First-principles data

| Formula | System | Method | Remark | Result |
|---|---|---|---|---|
| bare Co(0001) | reaction SiH3* → SiH2* + H* (further dissociation; following SiH4 → SiH3* + H*; the grafted Si is bonded to three Co of the surface), 0.84 nm² cell | rev-vdW-DF2//r2SCAN+rVV10 | not checked against measurements | ΔE_rxn -0.13 eV; E_rxn to the product, at the best site located -0.18 eV |
| V_O near the interface of orthorhombic Hf0.5Zr0.5O2 with its (100) face on amorphous Al2O3 | 2.1 Å into the orthorhombic Hf0.5Zr0.5O2 from interface 1, total charge 0, reaction: among the atoms of the O vacancy + H2, a step that breaks Zr-H, Hf-H and Al-O and forms Zr-H, Hf-O and O-H | HSE | one path at one site in one model; not checked against measurements | energy of the initial state with respect to the neutral site plus free H2 -0.81 eV |
| bare Cu(100) slab | C atom (bonded to H, 2 C and Ru, and to Cu of the surface) of intact adsorbed Ru(EtCp)2, surface coverage 0.99 nm⁻² | PBEsol ΔSCF on r2SCAN+rVV10 geometries | its lab check passed, but had no case like this; partly dissociated, with a bond stretched by over 18% | C 1s binding energy (referenced to the Fermi level, calibrated to one measured line) 284.50 eV |
| gaseous Hf(NMe2)2(OiPr) | name: bis(dimethylamido)(isopropoxo)hafnium | binary-encounter-Bethe (BEB) theory on G0W0 levels//ωB97X-D3(BJ) | not checked against measurements | Maxwellian-averaged ionization rate coefficient at an electron temperature of 2 eV 2.5e-15 m³/s; Maxwellian-averaged ionization rate coefficient at an electron temperature of 3 eV 1.2e-14 m³/s; Maxwellian-averaged ionization rate coefficient at an electron temperature of 5 eV 5.9e-14 m³/s; Maxwellian-averaged ionization rate coefficient at an electron temperature of 10 eV 2.6e-13 m³/s |